Calculated properties

At the HSE06 level, In2Te3 (#169) shows a calculated least direct gap of 1.58 eV, a calculated band gap with spin-orbit coupling of 1.32 eV and a calculated least direct gap with spin-orbit coupling of 1.35 eV. As measured, In2Te3 (F-43m) has a smallest direct gap of 1.14 eV (298 K). As measured, In2Te3 (high-temperature, sphalerite, F-43m) has a band gap of 1.04 eV (298 K).

At the r2SCAN level, Sr2ScTaO6 (Fm-3m) shows a formation energy of -3.5 eV per atom.

According to r²SCAN+rVV10, K2AgPSe4 (#70) has a volume of 29 Å³ per atom.

At the r2SCAN level, La3Cu9Ga2 (#71) shows a width of hyperbolic range of 0.00 eV and a mean interband ε2 from 800 to 2500 nm of 51.

According to r2SCAN, Nd2Co3Ga9 (#63) has a formation energy of -0.4 eV per atom.

According to r2SCAN, Yb3TlN (Pm-3m) has an electrons per atom (filled shells, Yb 5d) of 1.5, a band centre from the Fermi level (filled shells, Yb 5d) of -2.36 eV, an electrons per atom (filled shells, Yb 4f) of 13.5, a band centre from the Fermi level (filled shells, Yb 4f) of -0.77 eV, an electrons per atom (filled shells, Tl 6s) of 1.1 and a band centre from the Fermi level (filled shells, Tl 6s) of -6.62 eV.

At the r2SCAN level, NaB12CP (Ima2) shows a hole mass (along a) of 0.71 m_e, a hole mass (along b) of 0.81 m_e and a hole mass (along c) of 0.83 m_e.

According to r2SCAN, Mg2Ru3Ga5 (#15) has a states at the Fermi level per eV per atom of its element (Ru 4d) of 0.66, a states at the Fermi level per eV per atom of its element (Ga 4s) of 0.043 and a states at the Fermi level per eV per atom of its element (Ga 4p) of 0.22.

At the r2SCAN level, Rh (#63) shows a width of hyperbolic range of 0.00 eV and a mean interband ε2 from 800 to 2500 nm of 106.

At the r2SCAN level, Cu2MnHfS4 (#121) shows an electrons per atom (filled shells, Cu 3d) of 9.7, a band centre from the valence band top (filled shells, Cu 3d) of -1.61 eV, an electrons per atom (filled shells, Mn 3d) of 5.3, a band centre from the valence band top (filled shells, Mn 3d) of -2.98 eV, an electrons per atom (filled shells, Hf 5d) of 2.6 and an electrons per atom (filled shells, S 3p) of 4.9.

At the r2SCAN level, TiMnFe2 (#123) shows an absorption of a small sphere in water (400 to 700 nm) of 12 μm²/μm³ and an absorption of a small sphere in water (700 to 1350 nm) of 4.4 μm²/μm³.

At the r2SCAN level, SrPd4Si4 (P42/nmc) shows a states at the Fermi level of 0.30 per eV per atom.

At the r2SCAN level, ordered Ta0.2Nb0.8Mn (#123) shows a mean Bader charge (Ta) of 0.72 e, a mean Bader charge (Nb) of 0.74 e and a mean Bader charge (Mn) of -0.74 e.

At the r2SCAN level, ScPdAg (#63) shows a reflectance (450 nm) of 43 %, a reflectance (550 nm) of 45 %, a reflectance (633 nm) of 54 % and a reflectance (650 nm) of 55 %.

At the r2SCAN level, Co2RhGa3 (#123) shows a mean Bader charge (Co) of -0.31 e, a mean Bader charge (Rh) of -0.69 e and a mean Bader charge (Ga) of 0.44 e.

According to r²SCAN+rVV10, KCuInCl5 (#15) has an energy above hull of 24 meV/atom, a cohesive energy of 3.24 eV/atom and a density of 3.19 g/cm³.

According to r2SCAN, Sc3RuSi3 (Pnma) (remark: metallic, and in good metals electrons carry most of the heat) has a bulk over shear modulus of 1.65, a longitudinal sound speed of 7.21 km/s, a transverse sound speed of 4.18 km/s, a mean sound speed of 4.63 km/s, a Debye temperature of 535 K and a minimum lattice thermal conductivity of 1.3 W/(m K).

At the r²SCAN+rVV10 level, C28H28CuN14 (#2) shows a magnetisation of 0.018 T.

At the r²SCAN shifted to the HSE06 gap level, NaC3O3 (Fddd) shows a calculated onset above band gap of 0.19 eV, an onset of direct absorption at 10 per μm of 1.65 eV, a direct absorption at 589 nm of 57 per μm and an efficiency of an ideal solar cell 0.5 μm thick by direct absorption of 25.6 %.

At the r2SCAN level, Eu2Zn2As3 (#12) shows a mean Bader basin volume (Eu) of 20.2 Å³, a mean Bader basin volume (Zn) of 15.3 Å³ and a mean Bader basin volume (As) of 29.4 Å³.

At the r²SCAN+rVV10 level, C11H4F3NS (#2) shows a quadrupole coupling size (S) of 31.9 MHz and a highest NQR line (S) of 18.1 MHz.

According to r2SCAN, melilite-type SrGdAl3O7 (#35) has an electron density of states mass of 36 m_e, an effective density of conduction states at 300 K of 5.3e+21 per cm³, a distance to the next conduction band of its spin of 0.00 eV, a hole mass of 7.0 m_e, a hole density of states mass of 8.1 m_e and an effective density of valence states at 300 K of 5.8e+20 per cm³.

At the r²SCAN+rVV10 level, AgAu2Te4 (I41/a) shows a reflectance (450 nm) of 44 %, a reflectance (550 nm) of 53 %, a reflectance (633 nm) of 53 % and a reflectance (650 nm) of 53 %.

At the HSE06 level, Rb2Ag2BaCl6 (#12) shows a calculated band gap of 4.4 eV.